Calculated properties

rev-vdW-DF2 predicts that Pt3PdS8 (R-3m) has a formation energy per atom of -0.42 eV atom⁻¹.
DFT-PBEsol gives the (11-20) face of NaNiO6I (#149) (slab thickness = 7.4 Å) a specific surface energy of 1.21 J/m2.
HISS predicts that the (11-20) face of In2Ga2STe3 (#160) (slab thickness = 6.2 Å) has an ionisation energy of 5.08 eV.
r2SCAN+rVV10 predicts that the (010) face of CaNi2In2 (#12) (slab thickness = 9.9 Å) has a specific surface energy of 1.28 J/m2.